First-principles data

trigonal Mg5TeSe4 (space group P3m1) | r²SCAN+rVV10 | conduction-band effective mass: 0.26 m₀
monoclinic Zn5Cu2Hf4 (space group P2/m) | r2SCAN | intraband plasma frequency: 3.25 eV | RMS Fermi velocity: 3.26 ×10⁵ m/s | ρ·λ: 16.6 ×10⁻¹⁶ Ω m² | smallest principal plasma frequency: 2.37 eV | ωp,max: 4.21 eV | ρλ along the most favorable axis: 10.7 ×10⁻¹⁶ Ω m²
trigonal Mg5BaAs4 (space group P-3m1) | r2SCAN | Pugh's ratio B/G: 1.93 | longitudinal wave velocity: 4.85 km s⁻¹ | transverse wave speed cT: 2.68 km s⁻¹ | average sound speed v_avg: 2.99 km s⁻¹ | Debye characteristic temperature: 308 K | theoretical minimum κL: 0.68 W/m-K
rhombohedral Co4TaTi3 (space group R-3m) | r2SCAN | volume-normalized absorption cross section of a small nanosphere in water (400–700 nm): 8.1 μm²/μm³ | volume-normalized absorption cross section of a small nanosphere in water (700–1350 nm): 6.5 μm²/μm³
monoclinic Sb5O7F (space group C2/m) | r²SCAN+rVV10 | avg. Bader vol. (Sb): 21.1 Å^3 | avg. Bader vol. (O): 13.6 Å^3 | avg. Bader vol. (F): 17.7 Å^3
BaZnOTe (space group P3m1) | r²SCAN+rVV10 | Zn quadrupolar coupling magnitude: 22.0 MHz | maximum zinc nuclear quadrupole resonance (NQR) frequency: 6.59 MHz | Vzz at the O nucleus: 6.50 ×10²¹ V/m² | (Vxx − Vyy)/Vzz at the O site: 0.00 | O quadrupolar coupling magnitude: 4.03 MHz | maximum oxygen nuclear quadrupole resonance (NQR) frequency: 1.21 MHz
monoclinic Ga3Nb4Zr2C3 (space group C2/c) | r2SCAN | formation energy from the elements: -0.7 eV/atom
Rb3Ce2YSe6 (space group C2/m) | r²SCAN+rVV10 | electron DOS effective mass: 9.7 m₀ | effective density of states in the conduction band at 300 K: 7.5e+20 cm^-3 | energy separation to the next conduction band of the same spin: 0.00 eV | DOS effective mass m*_DOS (holes): 32 m₀ | effective DOS Nv (T = 300 K): 4.5e+21 cm^-3 | separation of the two highest valence bands in the VBM spin channel: 1.51 eV